With HSE06+D3(BJ), we obtain for a neutral Se_Te center (site 2 of 3) in Ta2Pt2Se5Te3 [P3m1] (simulation box of 36 atoms) a density of states within about 0.4 eV of the Fermi energy of 0.322 states/eV per atom.

Calculations on the (010) surface of Sr2ZnNBi [P21/m] (4.2 Å film) with GGA-PBEsol yield an IP of 2.46 eV.

With SCAN+rVV10, we obtain for a (110)-oriented NaCl-type barium polonide surface (film 7.5 angstroms in thickness) (remark: doubtful: it includes the strain energy of another functional's geometry) a surface energy per unit area of 0.64 J m⁻².

With GGA-PBEsol, we obtain for TlNbOF4 [C2] a unit-cell parameter a of 12.07 Å, a b of 3.975 Å, a c lattice constant of 7.770 Å, a mass density of 4.525 g/cm^3, an average nearest-neighbor distance ⟨dNN⟩ of 2.003 Å and a lattice angle β of the conventional cell of 130.0 degrees.

Calculations on WMo2S4Te2 [Cm] with r²SCAN+D3(BJ) yield an electron band mass of 0.63 m_0.

Calculations on a Sb_Te center in indium bismuth telluride (InBiTe) [Pnma] (12.5% Sb-doped) with r²SCAN (remark: doubtful) yield a total spin magnetic moment of the cell of 0.333 Bohr magnetons and a largest single-site spin moment (m_max) of 0.070 Bohr magnetons.

With r²SCAN, we obtain for scandium aluminum oxide (Sc9Al3O2) [P-3m1] a density of states within about 0.4 eV of the Fermi energy of 0.847 states/eV per atom.

With MACE-MPA-0 (machine-learned potential), we obtain for an Ag_Pt center (next to 4 Co and 8 Fe) in Fe-Co-Pt compound Fe4CoPt3 [C2/m] (1 of 12 replaced) a substitutional energy of 1.73 eV.

With GGA-PBEsol, we obtain for the (001) surface of Fe-Al compound Fe2Al [I41/amd] (film 5.6 angstroms in thickness) a surface energy per unit area of 1.91 J m⁻².

Calculations on platinum gold boride (PtAuB2) [F222] with GGA-PBEsol (remark: doubtful) yield an optical extinction coefficient at a wavelength of 589 nm of 2.089.

Calculations on the (110) surface of Ti-W-Mn compound TiW2Mn [F-43m] (film 6.5 angstroms in thickness) with rMS-RPBEl yield a density of states within about 0.2 eV of the Fermi energy of 1.075 states/eV per atom, a spin polarization P close to the Fermi level of 0.05 % and a largest single-site spin moment (m_max) of 2.934 Bohr magnetons.

Calculations on the (11-20) surface of MnFe [P-6m2] (8.5 Å film) with PET-OMat-S (machine-learned potential) yield a surface energy per unit area of 2.84 J m⁻².

With r²SCAN+rVV10, we obtain for SnSeCNF [Pnma] a mass density of 3.950 g/cm^3, an average nearest-neighbor distance ⟨dNN⟩ of 1.719 Å, a unit-cell parameter a of 7.709 Å, a b of 4.308 Å, a c lattice constant of 12.29 Å and a ⟨dNN⟩ for Se of 1.775 Å.

Calculations on a (11-20)-oriented CdGa4Sb4S surface [R3m] (film 4.3 angstroms in thickness) with HSE yield a calculated lowest direct band-gap energy E_dir of 2.117 eV.

With LDA, we obtain for a neutral Va_Mo center in MoSeTe [P63mc] (pure-element reservoirs, 24-atom supercell) (remark: doubtful: it includes the strain energy of another functional's geometry) a defect formation energy of 3.99 eV.

Calculations on Cu substituting for Ge in orthorhombic GeS [Pnma] (1 in 16) with HSE yield a calculated largest spacing between adjacent energy levels near the Fermi level of 1.596 eV and a calculated energy separation between the highest filled and lowest empty states of 0.000 eV. Experimentally, undoped GeS (Pnma) has a band gap of 1.6 eV.

Calculations on the (010) surface of GdNbO4 [C2/c] (5.5 Å film) with HISS yield a magnetization M of 1.17 Bohr magnetons per atom.

With PET-OMAD-S (machine-learned potential), we obtain for Rh3BSn [I4/mcm] a G_VRH of 58.96 GPa, a polycrystalline Young's modulus (Hill) of 161.7 GPa, a C11 of 290.6 GPa, a C12 of 170.4 GPa, a C13 of 159.0 GPa and a C33 of 330.9 GPa.

Calculations on rubidium niobium iodide (Rb2NbI6) [Fm-3m] with PET-OMAD-S (machine-learned potential) yield an incompressibility of 13 GPa.

Calculations on Ga2Se5 [C2/m] with r²SCAN+D4 yield an electron band mass of 0.25 m_0.

Calculations on a (100)-oriented Cs2HfCl4Br2 surface [C2/m] (film 6.4 angstroms in thickness) with TM yield a conduction band minimum below the vacuum level of 2.18 eV.

Calculations on a (010)-oriented Na3Sr2CaSb2Bi surface [Amm2] (film 13.9 angstroms in thickness) with HSE yield a calculated lowest direct band-gap energy E_dir of 0.802 eV.

With GGA-PBEsol, we obtain for the (010) surface of rubidium lithium vanadium sulfide (Rb2LiVS4) [Fddd] (film 9.8 angstroms in thickness) a conduction band minimum below the vacuum level of 4.32 eV.

With LDA, we obtain for ZrSe [P4/nmm] a density of states within about 0.4 eV of the Fermi energy of 0.634 states/eV per atom.

Calculations on yttrium gold oxide (Y7AuO12) [C2/c] (pair in the far arrangement) with GGA-PBEsol (remark: doubtful: the cells may be in different spin or electronic states, so their differences needn't come from the stated change) yield a pair interaction energy (negative = attractive) of 0.009 eV.

Calculations on the Sc-Ir-Bi compound Sc4IrBi2 [I4/mcm] with GGA-PBEsol yield a formation enthalpy of -0.78 eV atom⁻¹.

With HISS+SOC, we obtain for the (101) surface of Ta-Rh compound TaRh [P4/mmm] (film 18.2 angstroms in thickness) a calculated VBM–CBM gap of 0.00 eV. In the lab, bulk TaRh (phase not stated) shows a band gap of 0 eV (a metal, no gap).

Calculations on Pt substituting for Cu (next to 2 Ag and 10 Cu) in NiAg2Cu5 [Pmmm] (1 in 20) with HSE yield a density of states within about 0.4 eV of the Fermi energy of 0.265 states/eV per atom.

With r²SCAN+SOC, we obtain for the (001) surface of Mg-Ir-Zn compound Mg2IrZn2 [C2/c] (film 13.2 angstroms in thickness) (remark: doubtful: it includes the strain energy of another functional's geometry) a surface energy per unit area of 1.24 J m⁻².

Calculations on a Sc_Rh center in B2 rhodium aluminide (1 of 16 replaced) with r²SCAN yield a density of states within about 0.4 eV of the Fermi energy of 0.338 states/eV per atom.

With vdW-DF3-opt1, we obtain for P substituting for N in NbCrN [P4/nmm] (1 in 8) a density of states within about 0.4 eV of the Fermi energy of 0.423 states/eV per atom.

With HSE, we obtain for BiSbV2O8 [Pnc2] a mass density of 5.794 g/cm^3, an average nearest-neighbor distance ⟨dNN⟩ of 1.795 Å, a unit-cell parameter a of 5.323 Å, a b of 5.004 Å, a c lattice constant of 12.06 Å and an average distance between Bi and its 8 nearest neighbours of 2.471 Å.